Calculated properties

## S₄ScTa [P2/m, monoclinic]
r2SCAN + SOC results
remark: The undoped crystal's own electrons and holes change the coefficient by 10 μV/K or more up to 10¹⁸ per cm³ at 300 K, up to 10¹⁹ at 600 K and up to 10²⁰ at 900 K, and the second set's often at heavier doping and lower temperature too. Those values, of which some even have their sign reversed, hang on the gap, and on giving electrons and holes the same relaxation time. r2SCAN usually makes a gap too narrow. HSE06 gives these bands a gap of 0.70 eV
undoped conductivity over relaxation time (third, 300 K): 0.0024 ×10¹⁸ per Ω m s
undoped conductivity over relaxation time (third, 600 K): 0.16 ×10¹⁸ per Ω m s
undoped conductivity over relaxation time (third, 900 K): 0.94 ×10¹⁸ per Ω m s

## Ag(C₄H₄N₂)(NO₂) [C2/c, monoclinic]
r2SCAN + SOC results
undoped conductivity over relaxation time (900 K): 0.00020 ×10¹⁸ per Ω m s